{"compound": "2H-germanium", "method": "derived from HSE06, and from the study of doping limits (r2SCAN, against HSE06's band edges)", "span between the two doping limits [eV]": 2.80}
{"compound": "K3CaMg5Al3P8", "space_group": "P1", "method": "derived from HSE06, and from the study of doping limits (r2SCAN, against HSE06's band edges)", "span between the two doping limits [eV]": 0.85}
{"compound": "TiS2", "space_group": "R-3m", "method": "derived from HSE06, and from the study of doping limits (r2SCAN+rVV10, against HSE06's band edges)", "span between the two doping limits [eV]": 0.78}
{"compound": "Cs13NaMgGe16", "space_group": "No. 14", "method": "derived from HSE06, and from the study of doping limits (r2SCAN, against HSE06's band edges)", "span between the two doping limits [eV]": 0.28}
{"compound": "Cs13LiMgGe16", "space_group": "No. 14", "method": "derived from HSE06, and from the study of doping limits (r2SCAN, against HSE06's band edges)", "span between the two doping limits [eV]": 0.30}
{"compound": "AgTaTeO6", "space_group": "No. 149", "method": "derived from HSE06, and from the study of doping limits (r2SCAN, against HSE06's band edges)", "span between the two doping limits [eV]": -0.16}